DFT results

* splitting of adsorbed CN into adsorbed carbon and nitrogen atoms on the molybdenum (321) surface already carrying 9.0 carbon atoms per square nanometer, in-plane cell area 1.11 nm²: rev-vdW-DF2 (remark: the surface itself rearranges; the search may have missed a lower arrangement of the layer; may include a further rebuilding of the surface) length of the breaking C-N bond in the transition state 1.85 Å, abs(ν$_{imag}$) at the TS, rigid slab 542 cm-1, q$_{Bader}$(ads) at the TS -1.82 e, ΔZPE‡ (forward) -0.05 eV
* elementary step CH$_3$N* + * → CH$_3$* + N* on Ni$_2$Al$_3$(10$\bar{1}$1) with Al termination: rev-vdW-DF2 length of the breaking C-N bond in the transition state 2.07 Å, abs(ν$_{imag}$) at the TS, rigid slab 631 cm-1, q$_{Bader}$(ads) at the TS -2.19 e, ΔZPE‡ (forward) -0.14 eV
* reaction CHNH* → CH* + NH* on Al/Ni-terminated NiAl(110) precovered with 5.3 Al(CH$_3$) per nm², in-plane cell area 0.94 nm²: rev-vdW-DF2 length of the breaking C-N bond in the transition state 1.91 Å, abs(ν$_{imag}$) at the TS, rigid slab 485 cm-1, q$_{Bader}$(ads) at the TS -1.89 e, ΔZPE‡ (forward) -0.08 eV